Calculated properties

According to G0W0@ωB97X-D3(BJ)//ωB97X-D3(BJ), gaseous InEt3 (name: triethylindium) (remark: not checked against measurements) has an ionization energy of occupied level 8, counted from the highest, degenerate levels grouped of 19.6 eV, an ionization energy of occupied level 9, counted from the highest, degenerate levels grouped of 23.1 eV, an ionization energy of occupied level 10, counted from the highest, degenerate levels grouped of 23.5 eV and an ionization energy of occupied level 11, counted from the highest, degenerate levels grouped of 23.9 eV.
According to G0W0@ωB97X-D3(BJ)//ωB97X-D3(BJ), gaseous SeH(CF3) (name: hydrido(trifluoromethyl)selenium) (remark: not checked against measurements) has an ionization energy of occupied level 8, counted from the highest, degenerate levels grouped of 20.6 eV, an ionization energy of occupied level 9, counted from the highest, degenerate levels grouped of 22.9 eV, an ionization energy of occupied level 10, counted from the highest, degenerate levels grouped of 24.8 eV, an ionization energy of occupied level 11, counted from the highest, degenerate levels grouped of 38.6 eV and an ionization energy of occupied level 12, counted from the highest, degenerate levels grouped of 41.2 eV.
According to G0W0@ωB97X-D3(BJ)//ωB97X-D3(BJ), gaseous Ga(EtCp) (name: (ethylcyclopentadienyl)gallium) (remark: not checked against measurements) has an ionization energy of occupied level 8, counted from the highest, degenerate levels grouped of 14.3 eV, an ionization energy of occupied level 9, counted from the highest, degenerate levels grouped of 14.6 eV, an ionization energy of occupied level 10, counted from the highest, degenerate levels grouped of 15.4 eV, an ionization energy of occupied level 11, counted from the highest, degenerate levels grouped of 16.7 eV, an ionization energy of occupied level 12, counted from the highest, degenerate levels grouped of 17.6 eV and an ionization energy of occupied level 13, counted from the highest, degenerate levels grouped of 18.0 eV.
At the G0W0@ωB97X-D3(BJ)//ωB97X-D3(BJ) level, gaseous ZnMe2 (name: dimethylzinc) (remark: not checked against measurements) shows an ionization energy of occupied level 8, counted from the highest, degenerate levels grouped of 21.8 eV.
According to G0W0@ωB97X-D3(BJ)//ωB97X-D3(BJ), gaseous GeH3(vinyl) (name: vinylgermane) (remark: not checked against measurements) has an ionization energy of occupied level 8, counted from the highest, degenerate levels grouped of 24.4 eV.
At the G0W0@ωB97X-D3(BJ)//ωB97X-D3(BJ) level, gaseous InMe2(NEtMe) (name: (ethylmethylamido)dimethylindium) (remark: not checked against measurements) shows an ionization energy of occupied level 8, counted from the highest, degenerate levels grouped of 13.9 eV, an ionization energy of occupied level 9, counted from the highest, degenerate levels grouped of 14.4 eV, an ionization energy of occupied level 10, counted from the highest, degenerate levels grouped of 15.2 eV, an ionization energy of occupied level 11, counted from the highest, degenerate levels grouped of 15.9 eV, an ionization energy of occupied level 12, counted from the highest, degenerate levels grouped of 18.8 eV and an ionization energy of occupied level 13, counted from the highest, degenerate levels grouped of 21.3 eV.
At the G0W0@ωB97X-D3(BJ)//ωB97X-D3(BJ) level, gaseous AlCl3(AsH3) (name: (arsine)trichloroaluminium) (remark: not checked against measurements) shows an ionization energy of occupied level 8, counted from the highest, degenerate levels grouped of 15.4 eV, an ionization energy of occupied level 9, counted from the highest, degenerate levels grouped of 22.7 eV, an ionization energy of occupied level 10, counted from the highest, degenerate levels grouped of 24.5 eV and an ionization energy of occupied level 11, counted from the highest, degenerate levels grouped of 24.9 eV.
At the G0W0@ωB97X-D3(BJ)//ωB97X-D3(BJ) level, gaseous GaF3(PMe3) (name: trifluoro(trimethylphosphine)gallium) (remark: not checked against measurements) shows an ionization energy of occupied level 8, counted from the highest, degenerate levels grouped of 16.0 eV, an ionization energy of occupied level 9, counted from the highest, degenerate levels grouped of 16.3 eV, an ionization energy of occupied level 10, counted from the highest, degenerate levels grouped of 16.9 eV, an ionization energy of occupied level 11, counted from the highest, degenerate levels grouped of 19.4 eV, an ionization energy of occupied level 12, counted from the highest, degenerate levels grouped of 23.9 eV and an ionization energy of occupied level 13, counted from the highest, degenerate levels grouped of 25.9 eV.
At the G0W0@ωB97X-D3(BJ)//ωB97X-D3(BJ) level, gaseous B(NCO)3 (name: tris(isocyanato)borane) (remark: not checked against measurements) shows an ionization energy of occupied level 8, counted from the highest, degenerate levels grouped of 22.3 eV, an ionization energy of occupied level 9, counted from the highest, degenerate levels grouped of 29.6 eV, an ionization energy of occupied level 10, counted from the highest, degenerate levels grouped of 30.2 eV and an ionization energy of occupied level 11, counted from the highest, degenerate levels grouped of 34.8 eV.
According to G0W0@ωB97X-D3(BJ)//ωB97X-D3(BJ), gaseous Ga(NCO)3 (name: tris(isocyanato)gallium) (remark: not checked against measurements) has an ionization energy of occupied level 8, counted from the highest, degenerate levels grouped of 18.2 eV, an ionization energy of occupied level 9, counted from the highest, degenerate levels grouped of 20.0 eV, an ionization energy of occupied level 10, counted from the highest, degenerate levels grouped of 28.1 eV, an ionization energy of occupied level 11, counted from the highest, degenerate levels grouped of 28.4 eV, an ionization energy of occupied level 12, counted from the highest, degenerate levels grouped of 29.5 eV and an ionization energy of occupied level 13, counted from the highest, degenerate levels grouped of 34.4 eV.